Calculated properties

Formula; Space group; Case; Theory; Result
ZnNiRuZr; F-43m, cubic; -; LDA; "electronic DOS in a window of about ±0.2 eV centered on the Fermi energy 0.304 states/eV per atom; mean magnitude of the group velocity on the Fermi surface 3.735 10⁵ m/s"
rock-salt aluminum arsenide; -; -; vdW-DF3-opt1; "electronic DOS in a window of about ±0.2 eV centered on the Fermi energy 0.421 states/eV per atom; mean magnitude of the group velocity on the Fermi surface 7.425 10⁵ m/s; relative energy vs. the sphalerite-type polymorph 250.7 meV per atom"
ordered Mg0.25Cd0.75S0.5Se0.5; R-3m, rhombohedral; -; SOGGA; electronic DOS in a window of about ±0.2 eV centered on the Fermi energy 0.066 states/eV per atom
BaAg2GaGe; I4mm; -; HSE06; "electronic DOS in a window of about ±0.2 eV centered on the Fermi energy 0.346 states/eV per atom; Hill shear modulus 26.71 GPa; aggregate Young's modulus Y (VRH) 68.83 GPa; elastic tensor component C11 102.1 GPa; elastic tensor component C12 11.45 GPa; elastic tensor component C13 45.52 GPa"
Ga4AlAs2Bi3; Imm2, orthorhombic; -; TASK; electronic DOS in a window of about ±0.2 eV centered on the Fermi energy 0.009 states/eV per atom
ordered Sn0.5Ge0.5; C2/m, monoclinic; -; HSE06; "electronic DOS in a window of about ±0.2 eV centered on the Fermi energy 0.378 states/eV per atom; mean magnitude of the group velocity on the Fermi surface 10.41 10⁵ m/s"
CaPtSiGe2; I4mm; +2.4% biaxial strain in the (110) plane; HSE06; "electronic DOS in a window of about ±0.2 eV centered on the Fermi energy 0.259 states/eV per atom; elastic strain energy 10.13 meV per atom; mean in-plane stress σ_∥ (positive = tensile) 3.555 GPa"
Mo5Ta; C2/m, monoclinic; -; r2SCAN; "electronic DOS in a window of about ±0.2 eV centered on the Fermi energy 0.469 states/eV per atom; ħω_p (directional average) 7.368 eV; ρ_0λ averaged over transport directions 7.874 10⁻¹⁶ Ω m²"
ZnAu2Pt; P4/mmm, tetragonal; -; HSE06; "electronic DOS in a window of about ±0.2 eV centered on the Fermi energy 0.136 states/eV per atom; Hill shear modulus 58.84 GPa; aggregate Young's modulus Y (VRH) 158.2 GPa; elastic tensor component C11 226.9 GPa; elastic tensor component C12 132.3 GPa; elastic tensor component C13 145.2 GPa"
BiNbZr; I4/mmm, tetragonal; -; PBEsol; "electronic DOS in a window of about ±0.2 eV centered on the Fermi energy 0.582 states/eV per atom; Hill shear modulus 25.42 GPa; aggregate Young's modulus Y (VRH) 71.14 GPa; elastic tensor component C11 124.9 GPa; elastic tensor component C12 119.5 GPa; elastic tensor component C13 87.14 GPa"
AlTi2N MAX phase; -; -2% uniaxial strain along [1-100]; HISS; "electronic DOS in a window of about ±0.2 eV centered on the Fermi energy 0.332 states/eV per atom; elastic strain energy 5.668 meV per atom; uniaxial stress σ (positive in tension) -7.285 GPa"
Al3B2P3Sb2; R3m, rhombohedral; on the lattice of Al3B2P3As2; HSE06; electronic DOS in a window of about ±0.2 eV centered on the Fermi energy 0.097 states/eV per atom
Cu3Ag2Ta; P4mm, tetragonal; -; r2SCAN+D3(BJ)-ATM; electronic DOS in a window of about ±0.2 eV centered on the Fermi energy 0.488 states/eV per atom
MoPt2-type VPt2; Immm; -0.75% biaxial strain in the (010) plane; r2SCAN; "electronic DOS in a window of about ±0.2 eV centered on the Fermi energy 0.636 states/eV per atom; mean magnitude of the group velocity on the Fermi surface 5.053 10⁵ m/s; elastic strain energy 1.760 meV per atom; mean in-plane stress σ_∥ (positive = tensile) -2.551 GPa"
Cu2Ni3La; Cmmm, orthorhombic; -; PBEsol; "electronic DOS in a window of about ±0.2 eV centered on the Fermi energy 0.600 states/eV per atom; Hill shear modulus 60.20 GPa; aggregate Young's modulus Y (VRH) 157.7 GPa; ħω_p (directional average) 3.857 eV; ρ_0λ averaged over transport directions 13.94 10⁻¹⁶ Ω m²; VRH Poisson's ratio 0.310"
TaMo4; I4/m; -; HSEsol; electronic DOS in a window of about ±0.2 eV centered on the Fermi energy 0.373 states/eV per atom